First-principles data

According to HSE06, Al-site Zr complexed with O-site Cl (ZrAl–ClO) in alpha-Al₂O₃ (charge +1, spin 1/2, about C1 symmetry, nucleus: O with 3 Al at 1.83 to 1.95 Å and 1 Zr at 2.09 Å, 2.09 Å from the atom with the most spin) has a local p-channel spin population (PAW-sphere projection) of 0.015 electrons.
At the HSE06 level, O-site S complexed with Hf-site Ba (SO–BaHf) in monoclinic HfO₂ (P2₁/c, no. 14) (charge -1, spin 1/2, on the O site with 3 Hf at a mean 2.08 Å, about C1 symmetry, nucleus: O with 4 Hf at 2.14 to 2.29 Å, 2.89 Å from the atom with the most spin) (remark: this charge is never the stable one) shows a local p-channel spin population (PAW-sphere projection) of 0.009 electrons.